Ga2FeTe4 (P-42m, #111), uniaxial [001] strain of -1.2%
functional: PBEsol+DMFT
remark: not the ground state
largest long-lived d-shell local moment in the paramagnetic state: 3.029 μ_B
largest instantaneous d-shell magnetic moment: 3.115 μ_B

Cu4RbS3 (P4/mmm, #123)
functional: DFT (LDA)
average DOS within approximately ±0.2 eV of the Fermi level: 0.450 states/eV per atom

TaCu2Al (Fm-3m)
functional: DFT-r2SCAN
density ρ: 10.03 g/cm³
⟨dNN⟩: 2.621 Å
lattice parameter a: 6.054 Å
average distance from the Ta site to its 8 nearest neighbors: 2.621 Å

ZrScS (P4/nmm, #129)
functional: DFT-r2SCAN
V/N: 20.3 Å³ per atom

AlTiAu2 (P4/mmm, #123)
functional: DFT-PBEsol
average DOS within approximately ±0.2 eV of the Fermi level: 0.715 states/eV per atom
electron spin polarization in an energy window around EF: -6.47 %
maximum spin magnetic moment on a single atom: 0.475 μ_B
polarization-averaged intraband plasma energy: 5.544 eV
intraband plasma frequency ωp (E ∥ ab): 5.877 eV
Drude plasma frequency for light polarized along c: 4.808 eV

HgCd4S5 (I-4m2, #119)
functional: PET-OMat-S (machine-learned potential)
remark: without LO-TO splitting
top zone-centre optical mode: 273 1/cm

HgP2 (Pna21)
functional: DD-PBE0+SOC
calculated electronic band gap: 1.61 eV

SrBiSbSnO6 (R3, #146)
functional: MACE-MPA-0 (machine-learned potential)
Γ-point frequency of the computational cell's topmost phonon branch: 587.1 1/cm